MACE-MPA-0 (machine-learned potential) gives RbGaGeCl6 in P312, No. 149 a Hill-averaged shear modulus GH of 4.83 GPa, an aggregate Young's modulus Y (VRH) of 13.03 GPa, an elastic stiffness constant C11 of 29.16 GPa, an elastic stiffness constant C12 of 19.83 GPa, an elastic stiffness constant C13 of 8.96 GPa and an elastic stiffness constant C33 of 13.32 GPa.

GGA-PBEsol gives Hg4Mg2SeTe5 in Cm a Hill-averaged shear modulus GH of 13.16 GPa, an aggregate Young's modulus Y (VRH) of 35.64 GPa, a frequency of the highest optical mode at Γ in the computed cell of 255.2 1/cm, a Poisson's ratio (Hill) of 0.354, a polycrystalline longitudinal sound velocity of 2.976 km/s and an isotropic aggregate VS of 1.414 km/s.

PET-OMAD-S (machine-learned potential) predicts that Zr6C3N2 in C2/m, No. 12 has a Hill-averaged shear modulus GH of 126.1 GPa, an aggregate Young's modulus Y (VRH) of 306.7 GPa, a Poisson's ratio (Hill) of 0.217, a polycrystalline longitudinal sound velocity of 7.147 km/s, an isotropic aggregate VS of 4.299 km/s and an elastic Debye temperature θD of 594.0 K.

LDA+U gives BaSrMoWO8 in I-4m2, No. 119 a Hill-averaged shear modulus GH of 18.23 GPa, an aggregate Young's modulus Y (VRH) of 50.34 GPa, an elastic stiffness constant C11 of 129.5 GPa, an elastic stiffness constant C12 of 28.93 GPa, an elastic stiffness constant C13 of 40.70 GPa and an elastic stiffness constant C33 of 159.0 GPa.